crystal & space group & system & theory & remark & result \\
\hline
YFeC & P4_2/mmc & Mn_Fe, 1/8 substitution & DFT-r2SCAN & doubtful: the cells may be in different spin or electronic states, so their differences needn't come from the stated change & electronic DOS in a window of about ±0.4 eV centered on the Fermi energy 0.506 states/eV per atom; spin polarisation near the Fermi level -38.98 %; net spin magnetic moment per cell 13.51 μB; highest spin magnetic moment among all atomic sites 2.953 μB \\
PdAu3In2 & C2/m & Ag_Au (next to 8 Au, 3 In and 1 Pd), 1/18 substitution & DFT-r2SCAN & - & electronic DOS in a window of about ±0.4 eV centered on the Fermi energy 0.294 states/eV per atom \\